First-principles data

crystal & system & functional & remark & result \\
\hline
F in-diffusion at Co/Si-terminated CoSi2(110) & 1.2 × 10¹⁴ F atoms/cm², from the preferred adsorption site to the preferred site up to 2.15 Å below the surface & RPBE on rescaled rev-vdW-DF2 geometries & not checked against measurements & effective barrier for the overall process, ZPE not included 4.43 eV \\
outward N diffusion at W(110) & most weakly bound atom of a 10.5 atoms/nm² N adlayer (6 per cell), the rest remaining adsorbed, from its most stable site at a depth of 2.15–4.3 Å to its most stable subsurface site within 2.15 Å of the surface & BEEF-vdW on rescaled rev-vdW-DF2 geometries & not checked against measurements & effective barrier for the overall process, ZPE not included 1.20 eV \\
outward migration of nitrogen at the Ru(10-15) stepped surface & 1.0 N nm⁻², initial state: lowest-energy site 2.15–4.3 Å deep, final state: lowest-energy site ≤ 2.15 Å deep & r²SCAN+rVV10 on rescaled rev-vdW-DF2 geometries & the same calculation in rev-vdW-DF2 missed its lab check & effective barrier for the overall process, ZPE not included 1.12 eV \\
migration of the F atom deeper into IrSi at its Si-terminated (011) surface & axes b < a < c, the most weakly bound atom of an adsorbed layer of 5.1 F atoms/nm² (4 per cell), with the others left on the surface, from its most stable site on the surface to that up to 2.15 Å deep & rev-vdW-DF2 & not checked against measurements; a lower route may have been missed & effective barrier for the overall process, ZPE not included 5.44 eV; barrier zero-point correction ΔZPE -0.02 eV; frequency prefactor evaluated at 300 °C 1.3e+12 s⁻¹ \\